| compound | symmetry | system | theory | remark | result |
|---|---|---|---|---|---|
| tantalum (Ta) | Im3̄m | free-standing (110) slab, 1.4 nm thick,, 6 monolayers | PBEsol on rescaled r2SCAN geometries | not checked against measurements | E − E_bulk per atom at 0 K 0.410 eV per atom; excess energy normalized by the nominal surface area at 0 K 2.59 J/m² |
| TaAs | I41md | free-standing 0.44 nm diameter [100] nanowire, 3 atoms per repeat, as TaAs2 | PBEsol on rescaled r2SCAN geometries | not checked against measurements; the relaxation wasn't fully converged | energy per atom relative to the bulk crystal at 0 K (excess atoms referenced to gray arsenic) 1.627 eV per atom; excess energy per unit nominal surface area at 0 K with grey As as the reference for surplus atoms 1.67 J/m² |
| molybdenum (Mo) | Im3̄m | free-standing (111) slab, 0.91 nm thick,, 10 monolayers | PBEsol on rescaled r2SCAN geometries | not checked against measurements | E − E_bulk per atom at 0 K 0.716 eV per atom; excess energy normalized by the nominal surface area at 0 K 3.38 J/m² |
| scandium trialuminide (Al₃Sc) | Pm3̄m | free-standing (100) slab, 1.02 nm thick,, 5 atomic planes, top and bottom surfaces terminated by aluminum | DFT (r2SCAN) | not checked against measurements | formation energy per atom relative to the bulk compound at 0 K (chemical potential of excess atoms taken from aluminum metal) 0.284 eV per atom; excess energy per unit nominal surface area at 0 K with metallic aluminum as the reference for surplus atoms 1.36 J/m² |
| ruthenium aluminide (RuAl) | Pm3̄m | free-standing (111) slab, 1.81 nm thick,, 21 atomic planes, top and bottom surfaces terminated by aluminum | PBEsol on rescaled r2SCAN geometries | not checked against measurements | formation energy per atom relative to the bulk compound at 0 K (chemical potential of excess atoms taken from aluminum metal) 0.190 eV per atom; excess energy per unit nominal surface area at 0 K with metallic aluminum as the reference for surplus atoms 2.08 J/m² |
| tantalum phosphide (TaP) | I4₁md | free-standing (100) slab, 0.5 nm thick,, 3 monolayers | RPBE on rescaled r2SCAN geometries | not checked against measurements | E − E_bulk per atom at 0 K 1.024 eV per atom; excess energy normalized by the nominal surface area at 0 K 2.56 J/m² |
| gold (Au) | Fm3̄m | free-standing (100) slab, 0.62 nm thick,, 3 monolayers | DFT (r2SCAN) | not checked against measurements | E − E_bulk per atom at 0 K 0.378 eV per atom; excess energy normalized by the nominal surface area at 0 K 1.07 J/m² |
| cobalt disilicide (CoSi₂) | Fm3̄m | free-standing (110) slab, 1.88 nm thick,, 10 monolayers | RPBE on rescaled r2SCAN geometries | not checked against measurements | E − E_bulk per atom at 0 K 0.130 eV per atom; excess energy normalized by the nominal surface area at 0 K 1.53 J/m² |
| tantalum nitride (TaN) | P6̄m2 | free-standing (112̄0) slab, 1.17 nm thick,, 8 monolayers | PBEsol on rescaled r2SCAN geometries | not checked against measurements | E − E_bulk per atom at 0 K 0.394 eV per atom; excess energy normalized by the nominal surface area at 0 K 3.47 J/m² |
| titanium disilicide (TiSi₂) | Fddd | free-standing (001) slab, 2.98 nm thick,, cell axes a, b, c in order of increasing length, number of atomic layers: 14 | PBEsol on rescaled r2SCAN geometries | not checked against measurements | E − E_bulk per atom at 0 K 0.124 eV per atom; excess energy normalized by the nominal surface area at 0 K 2.14 J/m² |
| molybdenum disilicide (MoSi₂) | I4/mmm | suspended 0.58 nm diameter [110]-oriented nanowire, 9 atoms per unit cell, composition Mo₃Si₆ | RPBE on rescaled r2SCAN geometries | not checked against measurements; partly reconstructed from the ideal cut | E − E_bulk per atom at 0 K 1.213 eV per atom; excess energy normalized by the nominal surface area at 0 K 2.08 J/m² |
| CoSi | P213 | free-standing 1.1 nm thick (100) film, 20 atomic layers, both faces Co/Si-terminated and cut 1.32 Å above the next Co/Si layer | DFT (r2SCAN) | not checked against measurements; magnetic here, unlike the bulk, perhaps spuriously | E − E_bulk per atom at 0 K 0.310 eV per atom; excess energy normalized by the nominal surface area at 0 K 2.58 J/m² |
| aluminum (Al) | Fm3̄m | suspended 0.46 nm diameter [110]-oriented nanowire, 3-atom repeat unit | RPBE on rescaled r2SCAN geometries | not checked against measurements | E − E_bulk per atom at 0 K 0.993 eV per atom; excess energy normalized by the nominal surface area at 0 K 1.12 J/m² |
| NiAl | Pm-3m | free-standing 0.41 nm thick (111) film, 5 atomic layers, both faces Al-terminated | RPBE on rescaled r2SCAN geometries | not checked against measurements | formation energy per atom relative to the bulk compound at 0 K (chemical potential of excess atoms taken from aluminum metal) 0.477 eV per atom; excess energy per unit nominal surface area at 0 K with metallic aluminum as the reference for surplus atoms 1.30 J/m² |
| IrAl | Pm-3m | free-standing 1.21 nm diameter [110] nanowire, 36 atoms per repeat, as Al18Ir18 | DFT (r2SCAN) | not checked against measurements; magnetic here, unlike the bulk, perhaps spuriously | E − E_bulk per atom at 0 K 0.777 eV per atom; excess energy normalized by the nominal surface area at 0 K 2.80 J/m² |
| WC | P-6m2 | free-standing 0.46 nm diameter [10-10] nanowire, 8 atoms per repeat, as W4C4 | PBEsol on rescaled r2SCAN geometries | not checked against measurements; partly reconstructed from the ideal cut | E − E_bulk per atom at 0 K 2.333 eV per atom; excess energy normalized by the nominal surface area at 0 K 4.14 J/m² |
| iridium (Ir) | Fm3̄m | suspended 1.68 nm diameter [100]-oriented nanowire, 60-atom repeat unit | PBEsol on rescaled r2SCAN geometries | not checked against measurements | E − E_bulk per atom at 0 K 0.747 eV per atom; excess energy normalized by the nominal surface area at 0 K 3.56 J/m² |
| titanium monosilicide (TiSi) | Pnma | suspended 0.55 nm diameter [001]-oriented nanowire, 8 atoms per unit cell, composition Ti₄Si₄ | DFT (r2SCAN) | not checked against measurements; magnetic here, unlike the bulk, perhaps spuriously | E − E_bulk per atom at 0 K 1.340 eV per atom; excess energy normalized by the nominal surface area at 0 K 2.00 J/m² |
| cobalt (Co) | Fm3̄m | suspended 0.61 nm diameter [110]-oriented nanowire, 7-atom repeat unit | RPBE on rescaled PBEsol geometries | not checked against measurements | E − E_bulk per atom at 0 K 1.019 eV per atom; excess energy normalized by the nominal surface area at 0 K 2.30 J/m² |
| Cu | Fm-3m | free-standing 0.75 nm diameter [100] nanowire, 14 atoms per repeat | PBEsol on rescaled r2SCAN geometries | not checked against measurements | E − E_bulk per atom at 0 K 0.773 eV per atom; excess energy normalized by the nominal surface area at 0 K 2.06 J/m² |
| niobium arsenide (NbAs) | I4₁md | free-standing (112) slab, 1.13 nm thick,, thickness: 10 atomic layers, surfaces: nonequivalent, top termination: Nb | PBEsol on rescaled r2SCAN geometries | not checked against measurements | E − E_bulk per atom at 0 K 0.396 eV per atom; excess energy normalized by the nominal surface area at 0 K 2.06 J/m² |
| Mo2N | I41/amd | free-standing 0.64 nm thick (100) film, 3 atomic layers | PBEsol on rescaled r2SCAN geometries | not checked against measurements | E − E_bulk per atom at 0 K 0.522 eV per atom; excess energy normalized by the nominal surface area at 0 K 2.26 J/m² |
| copper dialuminide (CuAl₂) | I4/mcm | suspended 1 nm diameter [100]-oriented nanowire, 33 atoms per unit cell, composition Al₂₂Cu₁₁ | RPBE on rescaled r2SCAN geometries | not checked against measurements; partly reconstructed from the ideal cut | E − E_bulk per atom at 0 K 0.425 eV per atom; excess energy normalized by the nominal surface area at 0 K 1.14 J/m² |
| rhodium (Rh) | Fm3̄m | suspended 0.64 nm diameter [100]-oriented nanowire, 9-atom repeat unit | DFT (r2SCAN) | not checked against measurements; magnetic here, unlike the bulk, perhaps spuriously | E − E_bulk per atom at 0 K 1.516 eV per atom; excess energy normalized by the nominal surface area at 0 K 2.84 J/m² |